Simulation summary

According to rev-vdW-DF2, atomic carbon on Ru(10-10) (C at 1.4 at./nm², strongest binding site) (remark: this method missed its lab check on pure metals) has an energy change for decomposition of gaseous CH4 into adsorbed C and 2 H2(g) (negative if energy is released) of 1.44 eV.

According to scalar-relativistic Hartree-Fock, an isolated pair of neutral Ca and Pb atoms (lowest electronic state found, relative to the separate atoms) (remark: not checked against measurements; lacks spin-orbit coupling, which matters here) has a two-body interaction energy at 1 Å separation of 198.5 eV, a two-body interaction energy at 1.1 Å separation of 135.8 eV, a two-body interaction energy at 1.2 Å separation of 94.55 eV, a two-body interaction energy at 1.3 Å separation of 66.56 eV, a two-body interaction energy at 1.4 Å separation of 47.22 eV and a two-body interaction energy at 1.5 Å separation of 33.74 eV.

At the ωB97X-D3(BJ) level, gaseous GeMe3(NSi2H6)⁺ (doublet, cation of: (disilylamino)trimethylgermane) shows a zero-point vibrational energy of 4.557 eV.

At the CCSD(T)//ωB97X-D3(BJ) level, the gas-phase dissociative electron attachment e⁻ + GeMe(OH) → Ge(OH) + CH3⁻ (remark: not checked against measurements) shows a thermochemical onset at 0 K of 2.74 eV.

According to r2SCAN-D4//ωB97X-D3(BJ), the gas-phase dissociation Ru(allyl)2(CO)2 → Ru(allyl)2(CO) + CO (remark: not checked against measurements) has a bond strength (BDE, 0 K) of 1.70 eV.

According to r2SCAN + a Boltzmann size-effect model, Ti2Rh (I4/mmm) (monocrystalline with (110) top facet, current flow along [1-10], zero surface specularity) (remark: not checked against measurements; its bulk resistivity comes from a calculation that missed its lab check) has an electrical resistivity at T = 295 K for a square cross-section interconnect line with 5 nm width of 25.6 μΩ-cm, an electrical resistivity at T = 295 K for a square cross-section interconnect line with 10 nm width of 17.0 μΩ-cm and an electrical resistivity at T = 295 K for a square cross-section interconnect line with 20 nm width of 12.5 μΩ-cm.

At the a collision-limit estimate on CCSD(T)//PBE0-D3(BJ) with Lindemann falloff level, the gas-phase reaction Al(C2H5)2I → Al(C2H5)I + C2H5 (remark: not checked against measurements) shows a lg(k_upper / s⁻¹) at 300 °C, 100 Pa of N2 of -8.3.

According to DD-r2SCAN, a substitutional copper impurity (Cu_Si) in silicon (overall spin moment 1 μB when the defect charge is 0, 0 μB when it is -1) (remark: the spin is unsure; a lower electronic state was found; the carrier changes its orbital on the way; from an extrapolated curve; such barriers missed their lab check, and real ones can be far lower) has a classical hole capture barrier at charge -1 from the configuration coordinate diagram of 0.46 eV.

According to HSE06, beryllium- and zirconium-codoped wurtzite AlN, with 4.17% and 4.17% of cation sites occupied, respectively (0 GPa, Al44Be2Zr2N48 quasirandom supercell, single configuration) (remark: this method missed its lab check) has a calculated VBM–CBM gap (counting any defect levels) of 5.09 eV.

According to r2SCAN with half a core hole, an O atom (neighbours Ga at 1.84 Å (which has 4 O), Zn at 1.94 Å (4 O), In at 2.14 Å (6 O); 3.08 Å from the defect) at an O vacancy (charge +2; the missing O was bonded to 1 Ga and 2 Zn; nearest metals Ga at 2.0 Å, Zn at 2.1 Å, Zn at 2.7 Å, Ga at 3.1 Å and Ga at 3.1 Å) in amorphous InGaZnO4 (cooled at 3 K/ps) (1 eV broadening, energy scale calibrated to ZnO's measured peak) (remark: such values missed their lab check; a learned potential made the glass; the structure isn't a minimum in HSE06; includes a lasting rearrangement of the glass) has a photon energy at which the O K-edge absorption cross section first reaches 0.25 Mb of 532.06 eV, a centre of gravity of the oxygen K-edge X-ray absorption spectrum over 528–548 eV of 538.79 eV, a photon energy of the 1st of 4 absorption maxima at the oxygen K edge of 534.6 eV, a hν at the 2nd of 4 O K-edge absorption maxima of 538.1 eV, an energy position of peak 3 of 4 in the O K-edge absorption spectrum of 542.8 eV and an E_peak (O K-edge XAS, peak 4 of 4) of 546.3 eV.

At the PBEsol on r2SCAN+rVV10 geometries level, a slab model of the orthorhombic Pca21 ZrO2 (100) surface (free-standing, 6 cation layers) (polar axis c, 1×2 cell, bare, doped with 1 La for Zr and 1 interstitial H per 51 Å² cell, dopants in the middle layers) (remark: not checked against measurements) shows an E_sol (from H2O and hexagonal La2O3, releasing m-ZrO2) of 0.428 eV per La and a magnitude of the dopant-induced change in the vacuum potential step across the slab of 0.14 eV.

According to HSE06 ΔSCF, a Si atom (bonded to 4 Si at 2.39 to 2.61 Å; 2.4 Å from the defect's centre; 2.3 Å into the Si from the interface) at a Si vacancy with added 2 H (charge 0; 4.3 Å into the Si from the interface) in a stack of Si3N4 on (001)-oriented Si (remark: atoms' shifts narrowly missed their lab check; one small model of the interface; the frozen core made Si's shifts 12% too large in test molecules) has a ΔE_B(Si 2p) relative to the same atom in the defect-free system of 0.26 eV.

At the transition-state theory on ωB97M-V//PBE0-D3(BJ) level, the gas-phase reaction HfCp(NMe2)3 + H2O → HfCp(NMe2)2(OH) + HNMe2 (remark: not checked against measurements; the reactants first form a complex; the barrier from the reactants' complex may be much higher) shows a decadic logarithm of the rate per molecule (s⁻¹) at T = 200 °C with 100 Pa of the co-reactant of 2.3, a decadic logarithm of the rate per molecule (s⁻¹) at T = 300 °C with 100 Pa of the co-reactant of 2.1 and a decadic logarithm of the rate per molecule (s⁻¹) at T = 400 °C with 100 Pa of the co-reactant of 2.1.

According to TASK on r2SCAN geometries, ZnO (P63mc) with Mg on 6.25% of the Zn sites (2.6×10²¹ cm⁻³) (periodic array of neutral dopants, at the undoped r2SCAN lattice, no spin-orbit coupling) (remark: not checked against measurements) has a change in VBM energy due to doping, with the host atom cores as reference of -0.054 eV, a retained spectral weight at the valence band maximum (VBM) of 93 %, a Mg contribution to the valence band maximum of 0.1 %, a host-core-aligned shift of the conduction band minimum (CBM) with doping of 0.109 eV, a conduction-band-edge spectral weight after doping of 99 % and a Mg character of the CBM of 0.9 %.

According to transition-state theory on optB88-vdW//r2SCAN+rVV10 (no better than guessing on published processes), the initial uptake of (1-ethyl-1,4-cyclohexadiene)(ethylbenzene)ruthenium after the inhibitor acetic acid (100 Pa; a layer with a one-molecule gap in each cell wherever it stays) on pristine TiN(100) compared to amorphous Si3N4 bearing NH2 (4.3 nm⁻²) and NH (4.3 nm⁻²) (partial pressure of the precursor: 10 Pa) (remark: r2SCAN+rVV10 missed its lab check on sticking probabilities; first steps on ideal surfaces, not a film's selectivity; one patch of a glass that a learned potential made; the slab has a lower form; this approach missed its lab check on selectivity; uptake on Si3N4 is rough; uptake on TiN(100) is rough) has a log₁₀ of the uptake selectivity ratio, TiN(100) over Si3N4, at 150 °C of -7.5, a log₁₀ of the uptake selectivity ratio, TiN(100) over Si3N4, at 250 °C of -7.4 and a log₁₀ of the uptake selectivity ratio, TiN(100) over Si3N4, at 350 °C of -7.2.

At the RPBE//rev-vdW-DF2 level, SiHN(CH3)2 adsorbed on Ni-terminated δ-Ni2Si(100) (axes b < a < c) (remark: the same calculation in rev-vdW-DF2 missed its lab check) shows a formation energy relative to CH4(g), NH3(g), SiH4(g) and H2(g) of 1.04 eV.